DFT results

formula, space group, system, method, remark, result
zirconium carbide, #225, "zinc diffusion via vacancies, substitutional on the Zr site, paired with a Zr vacancy, chemical potentials limited by the elemental phases or spontaneous vacancy formation, competing compounds neglected", DFT-r2SCAN, this method missed its lab check; a lower path may be missing; diffusion in real samples may be far faster, "activation energy of diffusion with equilibrium vacancies, Zr-rich 8.64 eV; activation energy of diffusion with equilibrium vacancies, C-rich 7.49 eV"
α-cristobalite SiO2(101) with 4.9 single silanols per nm², -, "Zr atom (in C6H17N3Zr; bonded to 3 N, and to 2 O of the surface) of the adsorbed product of the step O-Zr(NMe2)3* + H → O-Zr(NMe2)2(NMeCH2)* + H2 (earlier: Zr(NMe2)4 binds at O-H and loses NMe2 as HNMe2), coverage 0.61 per nm²", HSE06 ΔSCF on r2SCAN+rVV10 geometries, not checked against measurements; the product may have lower forms; less sure for a transition metal in a compound, Zr 3d5/2 CLS relative to Zr bonded to 4 N in gaseous TDMAZ 0.32 eV
Ag on Pd's site in amorphous Pd80Si20, -, mean over sites, RPBE on r2SCAN geometries, the same calculation in r2SCAN missed its lab check; a learned potential made the glass; some hops differ from the host atom's; only 2 sites gave a value; sites were chosen for an easy hop of the host's atom, "vacancy-mechanism activation energy referenced to Pd self-diffusion, ΔE_m − E_b with E_b positive for attraction -0.21 eV"
a-GaZnO (Ga:Zn = 2:1), -, "O atom (bonded to 2 Ga and 1 Zn; to 3 Ga and 1 Zn without the defect; 3.06 Å from the defect) at an O vacancy (charge +2; the missing O was bonded to 2 Ga and 1 Zn; nearest metals Ga at 2.1 Å, Zn at 2.1 Å, Ga at 2.5 Å, Zn at 2.8 Å and Ga at 3.1 Å)", DFT-r2SCAN, such values missed their lab check; a learned potential made the glass; includes a lasting rearrangement of the glass, C_Q(¹⁷O) 4.16 MHz; EFG tensor asymmetry 0.56
tungsten at a Σ5 (001) twist grain boundary in face-centered cubic iridium, -, 1.35 at/nm² of solute, DFT-PBEsol, the same calculation in r2SCAN missed its lab check, "minimum segregation energy over all sites, relative to the most stable bulk Ir site (negative if bound) -0.21 eV"
zinc-blende GaAs, F-43m, "O on As's site next to a vacancy of As, net spin 0 μB at charge 0 and 1 μB at charge -1", DFT-r2SCAN, one charge is never the lowest (negative U); the same atoms are lower as another defect; this method missed its lab check, (0/−1) defect level above the top of the valence band 0.92 eV; (0/−1) defect level below the bottom of the conduction band 0.04 eV
O dangling bond (backed by one Al and one H) near the interface of amorphous Al2O3 on monolayer WSe2, -, "0.9 Å into the amorphous Al2O3 from interface 2, total charge 0, reaction: O-H + H′2 → O-H′ + HH′", HISS, one path at one site in one model; an end point may not be fully relaxed; not checked against measurements, reaction energy 0.00 eV
amorphous In-Ga-Zn oxide (In:Ga:Zn = 2:3:1), -, "O atom (bonded to 2 In and 1 Ga; 2.55 Å from the defect) at an O vacancy holding one H (charge +1; as H on metal; the missing O was bonded to 1 In, 2 Ga and 1 Zn; nearest metals Ga at 2.0 Å, Zn at 2.1 Å, In at 2.3 Å, Ga at 2.4 Å and Ga at 3.4 Å)", HSE06 on r2SCAN geometries, such values missed their lab check; a learned potential made the glass; includes a lasting rearrangement of the glass, C_Q(¹⁷O) 4.82 MHz
"ZrO2(-111) (monoclinic), fluorinated, 18.0 F per nm²", -, "etch step *ZrF4 + *O + HF(g) + HF(g) → *ZrF4-F + *O-H + HF(g) (HF splitting its H-F bond over ZrF4 and O, with a second HF as the proton's relay), initial Zr coordination: O at 1.97, O at 1.99, O at 2.24, F at 2.02, F at 2.07, F at 2.16, F at 2.36 Å, lateral cell area 1.33 nm²", HSE06-D3(BJ)//r2SCAN+rVV10, "the surface is metastable, as it has a lower form", "lowest unoccupied orbital energy ε_LUMO of the slab relative to E_vac (post-step, any volatile product removed) -4.86 eV"
hydroxylated α-Al2O3(0001) (15.3 bridging OH/nm²), -, "loss peak (mostly the antisymmetric deformation of CH3 bonded to Si) in the infrared difference spectrum (after less before, reacting groups only, field normal to the surface, 20 cm-1 line width) of the step O-SiMe3* + Al2Me6 → O-Al2Me5* + SiMe4 (earlier: SiMe3(NMe2) binds at O-H and loses NMe2 as HNMe2), A_cell = 1.4 nm²", r2SCAN+rVV10, such values missed their lab check in r2SCAN+rVV10; the product may have lower forms, harmonic wavenumber 1490 cm-1
pristine Pt(111), -, "ordered monolayer of the phosphonic acid C4H11O3P (R-PO(OH)2 → RPO3H* + ½ H2, R = butyl), 5 molecules/nm², 1 per cell", rev-vdW-DF2, not checked against measurements, work function of the surface without the monolayer 5.99 eV
"P substituting for the Si of a Si dangling bond back-bonded to two N and one O, near the Si2N2O/Si(001) interface", -, 3.4 Å into the a-Si2N2O from interface 2, DFT-r2SCAN, one site in one model; not checked against measurements, passivation reaction energy (negative if exothermic) exchanging atoms with black P and Si (Fermi level at mid-gap of Si) 1.76 eV
Si DB (SiO2≡Si•) near the SiO2/strained Si0.75Ge0.25(110) interface (Si0.75Ge0.25 lattice-matched to Si), -, "1.4 Å into the amorphous SiO2 from interface 1, total charge 0, reaction: Si-H + NH3 → Si-NH2 + H2", r2SCAN+rVV10, "one path at one site in one model; an end point may not be fully relaxed; more than one step, with one saddle converged; not checked against measurements", ΔE_TS relative to a lone neutral passivated DB and NH3 gas 0.83 eV
low-density a-InGaZnO4 model with ρ = 5.53 g·cm⁻³, -, "Ga atom (bonded to 4 O; to 5 O without the defect; 2.07 Å from the defect) at an O vacancy with one H 4.3 Å away (charge +1; as H on metal; the missing O was bonded to 3 Ga and 1 Zn; the metals nearest to the vacant site are Ga at 2.1 Å, Zn at 2.2 Å, Ga at 2.4 Å, Ga at 2.5 Å and Ga at 3.1 Å)", DFT-r2SCAN, "not checked against measurements; a learned potential made the glass; the structure isn't a minimum in HSE06; without the cell's charged background, about 0.2 eV higher per unit of positive charge; with the core hole its sign may differ", initial-state Ga 1s core-level shift (CLS) from the mean Ga binding energy in the defect-free film 0.42 eV; defect-induced initial-state shift in the Ga 1s binding energy of the same atom 0.52 eV
o-hafnium oxide, #29, "yttrium dopant on a hafnium site adjacent to a zirconium dopant on a hafnium site (Y(Hf)–Zr(Hf)), charge +1, spin 1, about C1 symmetry, nucleus: Y with 7 O at 2.14 to 2.42 Å, part of the defect, 4.63 Å from the atom with the most spin", PBEsol on HSE06 geometries, the electron may be partly the host's own; the isotropic part lacks core polarization, ⁸⁹Y isotropic hyperfine coupling constant -0.42 MHz; ⁸⁹Y uniaxial hyperfine constant (A∥ − a_iso)/2 -0.64 MHz
Ru-Ti compound RuTi, #221, "cleavage fracture on (100) planes, cleavage between adjacent Ti and Ru planes spaced 1.53 Å apart", DFT-r2SCAN, not checked against measurements; r2SCAN probably overstates the clean faces' magnetism, "relaxed cleavage energy (sum over both faces, 1×1 cell) 6.31 J/m2; unrelaxed work of separation (both surfaces combined) 6.97 J/m2; σ_max of the rigid traction–separation curve 43.6 GPa; opening δ at σ_max 0.6 Å; unrelaxed cleavage energy per broken bond 0.68 eV"